First-principles data

According to r²SCAN with HSE06 band edges, Al on Mg's site in Sr2MgH6 (P-3m1) has a (+1/0) level relative to the valence band maximum of 3.70 eV and a donor ionization energy (+1/0) of 0.02 eV.